Simulation summary

Within SevenNet-0+D3(BJ) (machine-learned potential), Ga4SnSiO10 (Amm2) is found to have a shear modulus (Hill average) of 64.93 GPa and a Young's modulus (Hill average) of 174.1 GPa.
Y2Sc2GaN5 (I4/mmm) was studied in DFT (PBE), where its density equals 5.321 g/cm³, its mean distance to the nearest neighbour equals 2.179 Å, its lattice constant a equals 3.345 Å, its lattice constant c equals 22.73 Å and its mean distance from the Ga site to its 6 nearest neighbours equals 2.261 Å.
Within PBE+D3(BJ), AlN ((11-20) biaxial strain, ε = -3%) is found to have a calculated smallest direct gap of 4.451 eV. In experiments on unstrained AlN (2H, P63mc), the band gap is 6.2 eV (direct).
FeGeSi (Ima2) (ferromagnetic (110) sheets with alternating magnetization) was studied in DFT-LDA (remark: doubtful), where its density of states within about 0.4 eV of the Fermi level equals 0.807 states/eV per atom.